Simulation summary

- BiSbSTe2 (space group R3m), sheet, 2 layers: PBE+D3(BJ) avg. NN distance r_NN 2.929 Å, height difference Δz between the highest and lowest atoms 16.94 Å, mean spacing of neighbouring layers 9.731 Å
- Ti2MoWS8 (space group Pm): r²SCAN+rVV10 (remark: doubtful: it includes the strain energy of another functional's geometry) formation energy -1.20 eV per atom
- orthorhombic iron ditelluride (0 0 1) surface, film thickness 3.9 Å: DFT (PBE) (remark: doubtful) avg. NN distance r_NN 2.413 Å, distance between the top and bottom atomic planes of the slab 2.569 Å, minimum nearest-neighbour distance 2.413 Å
- LiNbO3-type lithium tantalate (11-20) surface, film thickness 5.1 Å: DFT (PBE) valence band maximum below the vacuum level 6.32 eV
- zinc-blende GaSb (space group F-43m), (110) surface, 17.1 Å film: DFT-LDA avg. NN distance r_NN 2.615 Å, distance between the top and bottom atomic planes of the slab 15.54 Å, minimum nearest-neighbour distance 2.598 Å
- LaPt5 (space group P6/mmm), Ba_La, on 1 of 6 sublattice sites: DFT (r2SCAN) DOS near E_F (about ±0.4 eV) 0.592 states/eV per atom
- CdCl2 (space group P-4m2), sheet, 2 layers: PBE0@PBE valence band maximum below the vacuum level 9.26 eV
- ordered ZnS0.2Se0.8 (11-20) surface (space group R3m), film thickness 6.0 Å: PET-OMat-S (machine-learned potential) specific surface energy 0.34 J m⁻²